SmNiAs in P6̄m2, #187 by r²SCAN → interband ε2 (0.5 eV) 23, interband ε2 (0.75 eV) 3.5, interband ε2 (1 eV) 17, interband ε2 (1.25 eV) 20, interband ε2 (1.5 eV) 21, interband ε2 (2 eV) 10
SrLaPt₂In₄ in Amm2, #38 by r²SCAN → interband ε2 (0.5 eV) 55, interband ε2 (0.75 eV) 40, interband ε2 (1 eV) 26, interband ε2 (1.25 eV) 23, interband ε2 (1.5 eV) 22, interband ε2 (2 eV) 18
Ta₃Nb₂B₆ in Cmmm, #65 by r²SCAN → interband ε2 (3 eV) 15, interband ε2 (5 eV) 12
MnCoRuGa in F4̄3m, #216 by r²SCAN → interband ε2 (3 eV) 26, interband ε2 (5 eV) 7.9
YSn3 in Amm2 by r²SCAN → interband ε2 (3 eV) 14, interband ε2 (5 eV) 6.2
Cu₅In in P6̄2m, #189 by r²SCAN → interband ε2 (0.5 eV) 5.4, interband ε2 (0.75 eV) 25, interband ε2 (1 eV) 39, interband ε2 (1.25 eV) 36, interband ε2 (1.5 eV) 15, interband ε2 (2 eV) 5.0
BaMgPt₂Ga₂ in P3̄m1, #164 by r²SCAN → interband ε2 (3 eV) 10, interband ε2 (5 eV) 5.8
Cu₂GeTeSe₂ in Imm2, #44 by r²SCAN → interband ε2 (0.5 eV) 4.9, interband ε2 (0.75 eV) 5.7, interband ε2 (1 eV) 6.9, interband ε2 (1.25 eV) 13, interband ε2 (1.5 eV) 12, interband ε2 (2 eV) 6.1
Ta₂GeC in R3m, #160 by r²SCAN → interband ε2 (3 eV) 19, interband ε2 (5 eV) 11
AuRhSe₄ in C2/m, #12 by r²SCAN → interband ε2 (3 eV) 15, interband ε2 (5 eV) 7.2
BaAu₂InS₄ in I222, #23 by r2SCAN+rVV10 → interband ε2 (3 eV) 4.2, interband ε2 (5 eV) 6.2
ErIrSn in P6̄2m, #189 by r²SCAN → interband ε2 (3 eV) 17, interband ε2 (5 eV) 10
Zr₃ZnC in Cmcm, #63 by r²SCAN → interband ε2 (3 eV) 11, interband ε2 (5 eV) 8.5
Ca2Rh2Sn in Immm by r²SCAN → interband ε2 (0.5 eV) 33, interband ε2 (0.75 eV) 23, interband ε2 (1 eV) 15, interband ε2 (1.25 eV) 15, interband ε2 (1.5 eV) 13, interband ε2 (2 eV) 12
PbNb₃S₆ in P6₃/mcm, #193 by r²SCAN → interband ε2 (3 eV) 8.7, interband ε2 (5 eV) 14
Zr₆RhGe₂ in P6̄2m, #189 by r²SCAN → interband ε2 (0.5 eV) 81, interband ε2 (0.75 eV) 43, interband ε2 (1 eV) 32, interband ε2 (1.25 eV) 30, interband ε2 (1.5 eV) 28, interband ε2 (2 eV) 18
Mg15Hf in P-6m2 by r²SCAN → interband ε2 (0.5 eV) 165, interband ε2 (0.75 eV) 125, interband ε2 (1 eV) 74, interband ε2 (1.25 eV) 45, interband ε2 (1.5 eV) 33, interband ε2 (2 eV) 15
ScPdIn₂ in I4/mmm, #139 by r²SCAN → interband ε2 (0.5 eV) 75, interband ε2 (0.75 eV) 48, interband ε2 (1 eV) 37, interband ε2 (1.25 eV) 36, interband ε2 (1.5 eV) 29, interband ε2 (2 eV) 19
WNi3Pd2 in Cmmm by r²SCAN → interband ε2 (3 eV) 21, interband ε2 (5 eV) 7.0
NbNiRhIr in Pmmm, #47 by r²SCAN → interband ε2 (0.5 eV) 23, interband ε2 (0.75 eV) 30, interband ε2 (1 eV) 31, interband ε2 (1.25 eV) 38, interband ε2 (1.5 eV) 44, interband ε2 (2 eV) 48
Pt₄AuZn in P4/mmm, #123 by r²SCAN → interband ε2 (0.5 eV) 58, interband ε2 (0.75 eV) 47, interband ε2 (1 eV) 38, interband ε2 (1.25 eV) 32, interband ε2 (1.5 eV) 27, interband ε2 (2 eV) 19
Sc₄Ni₃Au in R3̄m, #166 by r²SCAN → interband ε2 (0.5 eV) 19, interband ε2 (0.75 eV) 11, interband ε2 (1 eV) 11, interband ε2 (1.25 eV) 7.0, interband ε2 (1.5 eV) 5.7, interband ε2 (2 eV) 6.7
CuZn13 in C2/m by r²SCAN → interband ε2 (0.5 eV) 154, interband ε2 (0.75 eV) 86, interband ε2 (1 eV) 67, interband ε2 (1.25 eV) 68, interband ε2 (1.5 eV) 56, interband ε2 (2 eV) 35
Ba2Pd4GaAs3 in P-4m2 by r²SCAN → interband ε2 (0.5 eV) 73, interband ε2 (0.75 eV) 41, interband ε2 (1 eV) 22, interband ε2 (1.25 eV) 18, interband ε2 (1.5 eV) 17, interband ε2 (2 eV) 10
Sr₂NiPd₄Ga₃ in P4̄m2, #115 by r²SCAN → interband ε2 (0.5 eV) 86, interband ε2 (0.75 eV) 46, interband ε2 (1 eV) 32, interband ε2 (1.25 eV) 25, interband ε2 (1.5 eV) 21, interband ε2 (2 eV) 13
AgI₂Br₄ in P1, #1 by r2SCAN+rVV10 → interband ε2 (0.5 eV) 4.3, interband ε2 (0.75 eV) 15, interband ε2 (1 eV) 6.1, interband ε2 (1.25 eV) 4.1, interband ε2 (1.5 eV) 8.2, interband ε2 (2 eV) 17
TiPtAl in P6̄2c, #190 by r²SCAN → interband ε2 (3 eV) 13, interband ε2 (5 eV) 11
famatinite-type Cu₃AsSe₄ by r²SCAN → interband ε2 (0.5 eV) 33, interband ε2 (0.75 eV) 20, interband ε2 (1 eV) 9.6, interband ε2 (1.25 eV) 7.5, interband ε2 (1.5 eV) 5.8, interband ε2 (2 eV) 7.9
Ga₅Al₆ in C2/m, #12 by r²SCAN → interband ε2 (0.5 eV) 261, interband ε2 (0.75 eV) 148, interband ε2 (1 eV) 95, interband ε2 (1.25 eV) 69, interband ε2 (1.5 eV) 47, interband ε2 (2 eV) 23
Sc₂ZrB₆ in P6/mmm, #191 by r²SCAN → interband ε2 (0.5 eV) 36, interband ε2 (0.75 eV) 13, interband ε2 (1 eV) 5.8, interband ε2 (1.25 eV) 2.8, interband ε2 (1.5 eV) 1.8, interband ε2 (2 eV) 7.5
YRh₂Zn in Fm3̄m, #225 by r²SCAN → interband ε2 (0.5 eV) 11, interband ε2 (0.75 eV) 44, interband ε2 (1 eV) 32, interband ε2 (1.25 eV) 31, interband ε2 (1.5 eV) 29, interband ε2 (2 eV) 14
ScNiIrSn in F4̄3m, #216 by r²SCAN → interband ε2 (0.5 eV) 102, interband ε2 (0.75 eV) 96, interband ε2 (1 eV) 31, interband ε2 (1.25 eV) 10, interband ε2 (1.5 eV) 11, interband ε2 (2 eV) 13